{"compound": "InAlSb2", "space_group": "R3m", "system": "(11-20) surface, 9.0 Å film", "method": "r2SCAN", "ionization energy [eV]": 4.96}
{"compound": "calcite-type gallium orthoborate", "system": "neutral V(O), 40-atom simulation cell", "method": "PBE", "computed max. energy gap near EF [eV]": 3.082, "computed highest occupied to lowest unoccupied eigenvalue gap [eV]": 3.082}